bare W(110), tetrakis(dimethylamido)hafnium adsorbed on a full inhibitor layer of CF3COOH (bound by CF3COOH → C2OF3* + O* + ½ H2; 3.4 per nm²), 1.48 nm² cell; optB88-vdW//r2SCAN+rVV10 (remark: not checked against measurements; the adsorbed precursor is ionized, so this holds only at about one per cell); non-dissociative adsorption energy (negative if bound) -1.49 eV
amorphous SiO2 with 4.1 OH per nm², tricarbonyl(1,3-cyclohexadiene)ruthenium adsorbed on a full inhibitor layer of bis(dimethylamino)dimethylsilane (bound by SiMe2(NMe2)2 + H* → SiC4H12N* + C2H7N; 2.1 per nm²), less one molecule per cell,, 1.45 nm² cell; HSE06-D3(BJ)//r2SCAN+rVV10 (remark: not checked against measurements; one patch of a glass that a learned potential made; the reference layer relaxed to a lower form; the slab has a lower form); non-dissociative adsorption energy (negative if bound) -0.75 eV
Ru(0001) (clean surface), H2O adsorbed on a full inhibitor layer of acetylacetone (enol) (bound by Hacac → C5H7O2* + ½ H2; 2.5 per nm²), 1.57 nm² supercell; optB88-vdW//r2SCAN+rVV10 (remark: r2SCAN+rVV10 missed its lab check on layers' densities and losses); non-dissociative adsorption energy (negative if bound) -0.47 eV
amorphous Al2O3 with 7.2 OH per nm², carrying the product of O-H* + Ru(PhEt)(Et-chd) → O-Ru(PhEt)(Et-chd·H)*, H2 adsorbed, 1.11 nm² cell; optB88-vdW//r2SCAN+rVV10 (remark: not checked against measurements; one patch of a glass that a learned potential made; the slab has a lower form); non-dissociative adsorption energy (negative if bound) -0.15 eV